| Formula | Space group | Case | Functional | Remark | Result |
|---|---|---|---|---|---|
| Mo2W2SeTe7 | Pm | 2 + 2 superlattice | rev-vdW-DF2 | doubtful | harmonic average of the effective mass of holes over crystal directions 1.928 m_e |
| WSTe | - | free-standing 2D crystal | r2SCAN | doubtful: it includes the strain energy of another functional's geometry | enthalpy of formation -0.42 eV atom⁻¹ |
| SnSSe | - | free-standing 2D crystal, two layers, turned 180°, Se over Se | r2SCAN+D3(BJ) | - | theoretical minimum direct band gap 1.476 eV |
| InGaAl2P4 | Pm | 3 + 3 superlattice | PBEsol | - | density 3.498 g/cm³; average nearest-neighbor distance 2.379 Å; lattice constant a 6.784 Å; cell parameter along the b axis 3.923 Å; c-axis lattice parameter 19.39 Å; conventional unit cell angle β 90.04 deg |
| Bi4O4TeS | P4/mmm | 1 + 1 superlattice | PBE | - | density 8.994 g/cm³; average nearest-neighbor distance 2.549 Å; lattice constant a 3.945 Å; c-axis lattice parameter 12.57 Å; average distance between Te and its 22 nearest neighbours 3.775 Å; average distance between S and its 22 nearest neighbours 3.606 Å |
| calcite-type aluminium orthoborate | - | - | PBE | - | theoretical energy gap 5.91 eV |
| Y3GaC | Pm-3m | - | optB88-vdW | - | mean atomic volume 22.8 Å^3/atom |
| ZrTiSe4 | P-3m1 | 1 + 1 superlattice | PBE+D3(BJ) | - | density 5.638 g/cm³; average nearest-neighbor distance 2.617 Å; lattice constant a 3.615 Å; c-axis lattice parameter 11.84 Å; average distance between Zr and its 6 nearest neighbours 2.665 Å; average distance between Ti and its 6 nearest neighbours 2.570 Å |